LiAgHgSnS3Te (P1); DFT-PBEsol; mass per unit volume 5.456 g/cm^3; average distance from each atom to its closest neighbor 2.483 angstrom; unit-cell parameter a 5.795 angstrom; lattice parameter b 5.860 angstrom; lattice parameter c 7.108 angstrom; avg. distance from Ag to its 4 NNs 2.561 angstrom
TaNb7P8 (Cmm2), neutral Ta_Nb center (site 3 of 4), 32-atom supercell; DFT (r2SCAN); DOS within ~0.4 eV of EF 0.218 states/eV per atom
Ir7Ga (Fm-3m), Hg_Ga center, 1 out of 4; r2SCAN+SOC (remark: doubtful); DOS within ~0.4 eV of EF 0.815 states/eV per atom
V4MnAl (P4/mmm), Zr_V center (next to 4 Al, 1 Mn and 9 V), 1 out of 16; HSE03; DOS within ~0.4 eV of EF 0.764 states/eV per atom
GeS, neutral Ge vacancy in a sheet, 32-atom cell; hybrid DFT (HSE06) (remark: doubtful); electron affinity 6.15 eV
Mg2Pt9Ag (P4/mmm), Au_Mg center, 1 out of 8; DFT (r2SCAN); substitution energy 2.75 eV
CaFeSbO5 (C2/c), Mn_Fe center, 1 out of 4; hybrid DFT (HSE06); unit-cell parameter a 6.661 angstrom; lattice parameter b 9.229 angstrom; lattice parameter c 7.364 angstrom; ⟨dNN⟩ (dopant site, 4-fold coordination) 1.860 angstrom; volume change per atom -0.901 %
La2PdO2(100) (I4/mmm), d_slab = 7.9 Å; DFT (LDA); electron affinity 2.64 eV